Computed values

We ran B2GP-PLYP-D3(BJ)//ωB97X-D3(BJ) on gaseous GeOI2 (name: diiodooxogermanium) (remark: not checked against measurements) and found that its ionization energy (adiabatic) is 9.62 eV and its EA_adiab is 2.61 eV.
When the exchange reaction Si(CH₃)₄(g) + AlCl₃(g) → SiCl(CH₃)₃(g) + Al(CH₃)Cl₂(g) is calculated with PBE0-D3(BJ)//ωB97X-D3(BJ) (remark: not checked against measurements), the ΔH_r(T = 298 K) is 23.1 kJ mol⁻¹.
When a surface Mo atom (bonded to 10 Mo, and to Cl of the adsorbate; level with the adsorbate-free surface's top heavy atom; one of 6 alike) beside reacted SiHCl3 (split into SiH (on Mo) and 3 × Cl (on Mo)) on clean Mo(110) (at a coverage of 0.89/nm²) is calculated with r²SCAN ΔSCF on r²SCAN+rVV10 geometries (remark: its lab check passed, but had no case like this; other products may be lower), the Fermi-referenced Mo 3d5/2 XPS binding energy calibrated to a single measured peak is 227.72 eV, the E_B(Mo 3d5/2) − E_B(substrate Mo 3d5/2) is -0.17 eV, the Mo 3d5/2 initial-state shift vs. the substrate line is -0.04 eV and the core-hole screening contribution to the Mo 3d5/2 BE shift relative to the substrate signal is -0.13 eV.
When a Ga atom (neighbours O at 1.87, 1.90, 1.92 and 2.01 Å; H at 1.78 Å; nearest metal Ga at 3.13 Å; 1.78 Å from the defect) at an O vacancy holding one H (charge -1; as H on metal; the missing O was bonded to 1 In and 2 Ga; nearest metals Zn at 1.7 Å, In at 1.8 Å, In at 2.3 Å, In at 2.4 Å and Ga at 3.5 Å) in amorphous InGaZnO_x (In/Ga/Zn molar ratio 4/1/1) is calculated with HSE06 on r²SCAN geometries (remark: such values missed their lab check; a learned potential made the glass; metals trap two of the electrons, and in HSE06 such forms are almost never as stable as charge +1), the ⁷¹Ga NMR quadrupolar coupling parameter C_Q is 9.5 MHz and the EFG tensor asymmetry is 0.46.
When conversion of the ring substituent CH(CH₂)(CH₃) to C(CH₂)(CH₃) in adsorbed cyclo[C(CH(CH₂)(CH₃))CHCHC(CH₃)CHCH], with release of H* onto Ru(101̄5) is calculated with rev-vdW-DF2, the C-H bond length in the transition state (breaking bond) is 1.47 Å, the absolute value of the transition-state imaginary frequency, frozen slab is 639 cm^-1, the Bader charge on the adsorbate in the transition state (net) is -0.49 e and the zero-point energy contribution to the forward activation barrier is -0.15 eV.
When the reaction H(g) → H(surface) on Si(111), with one H on each top Si atom, after adsorbing 3.5 H per nm² (1.15 nm² cell) is calculated with r²SCAN+rVV10 (remark: this method missed its lab check on metals; a rebuilt layer, which a real surface needn't reach), the average ΔE of reaction over the coverage range from zero to the present coverage is -2.08 eV.
We ran r²SCAN with semicore states on an O atom (bonded to 2 In and 1 Ga at 1.81 to 2.12 Å) in amorphous In-Ga-Zn oxide (In:Ga:Zn = 4:2:3) (defect-free, quenched sample 5) (remark: such values missed their lab check; a learned potential made the glass) and found that its nuclear quadrupole coupling constant C_Q of ¹⁷O is 4.70 MHz.
We ran HSE06-D3(BJ)//r²SCAN+rVV10 on the etch step *GaF2 + *N + HF(g) + HF(g) → *GaF2-F + *N-H + HF(g) (HF splitting its H-F bond over GaF2 and N, with a second HF as the proton's relay) on GaN(0001), with three F for every four top Ga atoms (1.05 nm² surface cell) (remark: not checked against measurements; a barrierless path may exist; a higher saddle may lie on the way; the polar slab has an unscreened field; the saddle covers only a later part of the step) and found that its energy barrier from the adsorbed state is 2.40 eV and its energy of the transition state relative to the isolated reactants is 0.19 eV.
When an F atom (bonded to Ti of the surface; one of 2 alike) of reacted XeF2 (split into Xe (on Ti) and 2 × F (on Ti)) on bare C54-TiSi2(001) (coverage 0.64 per nm²) is calculated with PBEsol ΔSCF on r²SCAN+rVV10 geometries (remark: not checked against measurements; the thin slab distorts; the surface is metastable, as it has a lower form; other products may be lower), the F 1s XPS chemical shift referenced to F bonded to Xe in the free XeF₂ molecule after addition of the adsorbate-free surface's work function is -3.79 eV.
When the vacancy-vacancy pair (Va(N)–Va(Si)) in sinoite (disilicon dinitride oxide) (charge +1, spin 1, about C1 symmetry, nucleus: O with 2 Si at 1.61 to 1.65 Å, 6.53 Å from the atom with the most spin) is calculated with r²SCAN on HSE06 geometries (remark: in a test radical the isotropic part was over 25% off the all-electron value), the isotropic ¹⁷O hyperfine constant A_iso is -8.63 MHz and the ¹⁷O dipolar hyperfine coupling T (A∥ = a_iso + 2T) is -1.82 MHz.
When the 180° domain wall on (100) in polar orthorhombic (Pca21) Hf₀.₇₅Zr₀.₂₅O₂ (with the tetragonal pattern kept and the polar layers in register, cations ordered with one Zr in each 12-atom cell) is calculated with r²SCAN+rVV10 (remark: not checked against measurements), the polarisation change across the wall, with oxygen remaining in its cation tetrahedron is 108.0 μC/cm² and the expansion normal to the domain wall is 2 pm.
We ran HSE06 on V_S in free-standing monolayer SnS (puckered) (remark: such sites, shapes and spins missed their lab check) and found that its net spin magnetic moment (q = +2) is 0.0 Bohr magnetons, its net spin magnetic moment (q = +1) is 1 Bohr magnetons, its net spin magnetic moment (q = 0) is 0.0 Bohr magnetons, its net spin magnetic moment (q = -1) is 1 Bohr magnetons and its net spin magnetic moment (q = -2) is 0.0 Bohr magnetons.
When the reaction MoF6 → MoF5* + F* at a full inhibitor layer of bis(dimethylamino)dimethylsilane (bound by SiMe2(NMe2)2 + H* → SiC4H12N* + C2H7N; 2.1 per nm²), less one molecule per cell, on amorphous SiO₂ surface bearing 4.1 OH groups per nm² (1.45 nm² supercell) is calculated with r²SCAN+rVV10 (remark: not checked against measurements; one patch of a glass that a learned potential made; the reference layer relaxed to a lower form; the slab has a lower form), the apparent barrier (transition state vs. separated reactants) is 1.14 eV.
When the oxygen-vacancy pair (O(C)–Va(C)) in 4H-carborundum (4H polytype, charge 0, on the C site with 4 Si at 1.89 Å and the C site with 4 Si at 1.88 to 1.90 Å, atom: C with 4 Si at 1.85 to 1.92 Å, 3.0 Å from the defect) is calculated with HSE06 ΔSCF on r²SCAN geometries (remark: such values missed their lab check), the C 1s core-level shift relative to the same site in the perfect crystal is 0.30 eV and the C 1s core-level binding energy shift relative to the average over C sites in the perfect crystal is 0.27 eV.
When the helium–fluorine neutral-atom pair in isolation (most stable electronic state found, E = 0 for the dissociated atoms) is calculated with scalar-relativistic Hartree-Fock (remark: not checked against measurements), the interaction potential at an internuclear distance of 0.25 Å is 296.3 eV, the interaction potential at an internuclear distance of 0.3 Å is 191.8 eV, the interaction potential at an internuclear distance of 0.35 Å is 127.7 eV, the interaction potential at an internuclear distance of 0.4 Å is 87.16 eV, the interaction potential at an internuclear distance of 0.45 Å is 61.05 eV and the interaction potential at an internuclear distance of 0.5 Å is 44.00 eV.
When the gas-phase dissociative ionization e⁻ + SiMe3(NHMe) → SiMe3⁺ + NHMe + 2 e⁻ is calculated with r²SCAN-D4//ωB97X-D3(BJ) (remark: not checked against measurements), the minimum energy thermochemically required for the reaction at 0 K is 10.29 eV.